Computed values

| formula | method | remark | Fermi surface area (both spin channels included) [Å⁻²] | average carrier speed at the Fermi level [×10⁵ m/s] | density of states at the Fermi level [states/(eV atom)] |
|---|---|---|---|---|---|
| hcp Os | HSE | not checked against measurements | 53.3 | 9.62 | 0.490 |